Formula, Case, Method, Energy of substitution [eV]
anti-CdI2-type tantalum hemicarbide, "substitutional Au impurity at the Ta site, site fraction 1/18", DFT-PBEsol, 3.27